DFT results

Q: What does the RPA on formation and cohesion (on r2SCAN's orbitals) give for CsCl-type RhIn (Pm-3m)?
A: The energy of formation from the elements within the RPA is -0.52 eV atom⁻¹ and the RPA cohesive energy is 4.58 eV atom⁻¹.

Q: What does the RPA on formation and cohesion (on r2SCAN's orbitals) give for SbPO4 (P4/nmm)?
A: The energy of formation from the elements within the RPA is -1.86 eV atom⁻¹ and the RPA cohesive energy is 4.51 eV atom⁻¹.

Task: estimate the the RPA on formation and cohesion (on r2SCAN's orbitals) result for B2O2S (Cm).
Answer: energy of formation from the elements within the RPA -1.85 eV atom⁻¹ and RPA cohesive energy 5.61 eV atom⁻¹

Task: estimate the the RPA on formation and cohesion (on r2SCAN's orbitals) result for CuS2 (Pa-3).
Answer: energy of formation from the elements within the RPA -0.17 eV atom⁻¹ and RPA cohesive energy 3.07 eV atom⁻¹

Task: estimate the the RPA on formation and cohesion (on r2SCAN's orbitals) result for YIrC2 (Amm2).
Answer: energy of formation from the elements within the RPA -0.34 eV atom⁻¹ and RPA cohesive energy 6.78 eV atom⁻¹

Q: What does the RPA on formation and cohesion (on r2SCAN's orbitals) give for MgIBr (P3m1)?
A: The energy of formation from the elements within the RPA is -1.51 eV atom⁻¹ and the RPA cohesive energy is 2.75 eV atom⁻¹.

Task: estimate the the RPA on formation and cohesion (on r2SCAN's orbitals) result for TiCu5 (F-43m) (remark: from hcp Ti).
Answer: energy of formation from the elements within the RPA 0.00 eV atom⁻¹

Task: estimate the the RPA on formation and cohesion (on r2SCAN's orbitals) result for SrAlC2 (R-3m).
Answer: energy of formation from the elements within the RPA -0.17 eV atom⁻¹ and RPA cohesive energy 4.91 eV atom⁻¹

Task: estimate the the RPA on formation and cohesion (on r2SCAN's orbitals) result for Y2SnBi (Cmcm) (remark: from white Sn).
Answer: energy of formation from the elements within the RPA -0.98 eV atom⁻¹

Task: estimate the the RPA on formation and cohesion (on r2SCAN's orbitals) result for CuZn2GaS4 (I-4).
Answer: energy of formation from the elements within the RPA -0.88 eV atom⁻¹ and RPA cohesive energy 3.27 eV atom⁻¹

Q: What does the RPA on formation and cohesion (on r2SCAN's orbitals) give for Ni2C (Pnnm)?
A: The energy of formation from the elements within the RPA is 0.24 eV atom⁻¹ and the RPA cohesive energy is 4.97 eV atom⁻¹.

Q: What does the RPA on formation and cohesion (on r2SCAN's orbitals) give for Ti2FeIr (P4/mmm) (remark: from hcp Ti)?
A: The energy of formation from the elements within the RPA is -0.61 eV atom⁻¹.